DFT results

Q: What does r²SCAN give for a (101)-oriented surface of strontium tin phosphide Sr$_{4}$SnP (P4/mmm) (film thickness 4.4 Å)?
A: The surface energy is 0.4 J/m2.

Task: estimate the r²SCAN result for intermetallic CoNi$_{3}$Cu$_{2}$ (Pmn2$_{1}$).
Answer: volume 11 Å³/atom

Q: What does MACE-MPA-0 (machine-learned potential) give for the (001) surface of Fe2Pt (I41/amd) (16.9 Å film)?
A: The surface energy is 1.8 J/m2.

Task: estimate the PBEsol result for a (010)-oriented intermetallic Co$_{4}$Pt$_{3}$Ni surface (Immm) (film thickness 5.6 Å).
Answer: mean distance to the nearest neighbour 2.504 Å, distance between the film's outermost nuclei 3.878 Å and shortest distance between two atoms 2.451 Å

Q: What does HSE06 give for a (010)-oriented surface of niobium vanadium selenide Nb$_{2}$VSe$_{4}$ (C2/m) (film thickness 8.6 Å) (remark: not the ground state)?
A: The density of states within about 0.2 eV of the Fermi level is 0.124 states/eV per atom, the spin polarisation near the Fermi level is 93.58 % and the largest spin moment on one atom is 2.524 μB.

Task: estimate the evGW0@r2SCAN result for ordered AgTa$_{0.25}$Nb$_{0.75}$O$_{3}$ (Im$\bar{3}$m).
Answer: calculated band gap 2.8 eV

Task: estimate the HISS result for the niobium molybdenum vanadium sulfide Nb$_{2}$MoVS$_{8}$ (Pmm2).
Answer: largest spin moment on one atom 1.598 μB

Task: estimate the r²SCAN result for a neutral N-on-P antisite (site 1 of 2) in In2Al2NP3 (Pmm2) (32-atom cell, from the pure elements).
Answer: formation energy 0.2 eV

Task: estimate the SevenNet-0 (machine-learned potential) result for intermetallic Mn$_{4}$CoCu$_{3}$Zn$_{8}$ (Fmmm) (remark: doubtful: it relaxed to a cell whose proportions differ from the given one's by over 8%).
Answer: elastic Debye temperature 229.8 K

Task: estimate the vdW-DF2 result for a (110)-oriented Ti$_{3}$GeC surface (Cmcm) (film thickness 12.1 Å) (remark: doubtful: it includes the strain energy of another functional's geometry).
Answer: surface energy 2.0 J/m2

Task: estimate the MS0 result for Va$_{\mathrm{S}}^{0}$ (site 4 of 4) in tantalum molybdenum sulfide TaMoS$_{4}$ (R3m) (24 atoms/cell).
Answer: density of states within about 0.4 eV of the Fermi level 0.418 states/eV per atom

Task: estimate the HSE06 result for a (10$\bar{1}$0)-oriented intermetallic Sr$_{2}$Ni$_{3}$ surface (P$\bar{3}$m1) (film thickness 7.0 Å).
Answer: density of states within about 0.2 eV of the Fermi level 0.476 states/eV per atom, spin polarisation near the Fermi level -16.92 % and largest spin moment on one atom 0.938 μB

Q: What does r²SCAN give for the tantalum lead sulfide TaPbS$_{2}$ (Cmcm)?
A: The density of states within about 0.4 eV of the Fermi level is 0.341 states/eV per atom.

Q: What does PBEsol give for a (100)-oriented intermetallic CaLa$_{2}$Ni$_{2}$ surface (Cmmm) (film thickness 8.3 Å)?
A: The calculated band gap is 0.0 eV.

Q: What does LDA+SOC give for the (110) surface of FeIr2Rh (Pmm2) (4.3 Å film) (remark: not the ground state)?
A: The work function is 5.5 eV.

Q: What does r2SCAN+rVV10 give for PbO (P212121)?
A: The formation energy is -1.2 eV/atom.
Measurements on PbO (litharge, P4/nmm) find a formation enthalpy of -217.3 kJ/mol (298 K).

Task: estimate the MGGAC result for W substituting for Ta in L12 TaCo3 (Pm-3m) (25% W).
Answer: density of states within about 0.4 eV of the Fermi level 0.699 states/eV per atom

Q: What does HSEsol give for the strontium gold antimonide Sr$_{2}$Au$_{2}$Sb (C2/m)?
A: The density of states within about 0.4 eV of the Fermi level is 0.390 states/eV per atom.

Q: What does HSE06 give for Sn$_{\mathrm{Bi}}$ in intermetallic Na$_{2}$Li$_{2}$CaBi$_{2}$ (R$\bar{3}$m) (sublattice concentration 1/8)?
A: The calculated widest gap near the Fermi level is 0.729 eV and the calculated gap between filled and empty levels is 0.000 eV.

Q: What does HSE06 give for N incorporated on the C sublattice in Al2 C1 Mn2 Y1 (P4/mmm) (1 out of 4)?
A: The density of states within about 0.4 eV of the Fermi level is 0.284 states/eV per atom, the spin polarisation near the Fermi level is -2.76 %, the net spin moment of the cell is 23.54 μB and the largest spin moment on one atom is 3.329 μB.

Task: estimate the WC result for Y$_{\mathrm{Sc}}^{0}$ (site 2 of 2) in yttrium scandium indium nitride Y$_{2}$Sc$_{4}$InN$_{7}$ (C2/m) (vs. pure elements, 42 atoms/cell) (remark: doubtful: it includes the strain energy of another functional's geometry).
Answer: formation energy 0.5 eV

Q: What does PBEsol give for a (010)-oriented intermetallic AuAg$_{4}$Al surface (Cmmm) (film thickness 12.5 Å)?
A: The density of states within about 0.2 eV of the Fermi level is 0.303 states/eV per atom.

Q: What does TM give for a (11$\bar{2}$0)-oriented intermetallic TiPtGa surface (P6$_{3}$/mmc) (film thickness 8.7 Å)?
A: The work function is 4.8 eV.

Task: estimate the HSE06 result for the (11-20) surface of CuInO3 (R3m) (8.5 Å film) (remark: doubtful: the cells may differ in a second way, such as a distortion that only some of them made, so their differences needn't come from the stated change).
Answer: electron affinity 5.3 eV